{"compound": "Nb3VS6(10-10)", "space_group": "P6322", "system": "terminated by Nb2S4 over Nb2VS4 and, on the other side, terminated by Nb2VS4 over Nb2VS4", "method": "r2SCAN meta-GGA", "averaged surface energy E_surf [J m-2]": 1.66, "average isotropic surface stress (positive = tensile) [N/m]": 0.0}
{"compound": "LaNiRuSi2(0 0 1)", "space_group": "I-4m2", "system": "terminated by a half-occupied layer of La over Si", "method": "r2SCAN meta-GGA", "averaged surface energy E_surf [J m-2]": 1.44, "average isotropic surface stress (positive = tensile) [N/m]": 1.0}
{"compound": "Sc4CON2(0 0 1)", "space_group": "I4/mmm", "system": "terminated by Sc2CO over Sc2N2 and, on the other side, terminated by Sc2N2 over Sc2CO", "method": "r2SCAN meta-GGA", "averaged surface energy E_surf [J m-2]": 1.33, "average isotropic surface stress (positive = tensile) [N/m]": 2.9}
{"compound": "AgCuIn2S4(1 0 3)", "space_group": "I-42m", "system": "terminated by a half-occupied layer of Ag over S", "method": "r2SCAN meta-GGA", "averaged surface energy E_surf [J m-2]": 0.47, "average isotropic surface stress (positive = tensile) [N/m]": 0.3}